Computed values

| Compound | Space group | System | Functional | Remark | Substitution energy [eV] |
|---|---|---|---|---|---|
| BaSr | #194 | potassium on the barium site (K_{Ba}), 1 out of 18 | DFT (PBEsol) | - | 0.40 |
| Ta2CuAl5 | #123 | gold on the copper site (Au_{Cu}), 1 out of 4 | r2SCAN meta-GGA | - | 0.24 |
| orthorhombic CuGeO3 | #51 | vanadium on the germanium site, 1 out of 8 | rVV10 | not the ground state | -2.82 |
| TiPtTe4 | P-3m1 | Al substituting for Pt, 1 in 4 | HSE06+D3(BJ) | - | 0.34 |
| chalcopyrite AgInS2 | - | gold on the indium site (Au_{In}), 1 out of 8 | vdW-DF-cx | doubtful: it includes the strain energy of another functional's geometry | 2.87 |
| Pd5Zn2Si | #55 | indium on the zinc site (In_{Zn}), 1 out of 8 | HSE06 hybrid DFT | doubtful: it includes the strain energy of another functional's geometry | 0.18 |
| Zr3N2S | P63/mmc | Se substituting for S, 1 in 6 | r2SCAN meta-GGA | - | 0.97 |
| Mg2VI6 | P-1 | S substituting for I (next to 3 Mg), 1 in 24 | DFT-LDA | doubtful: it includes the strain energy of another functional's geometry | 0.57 |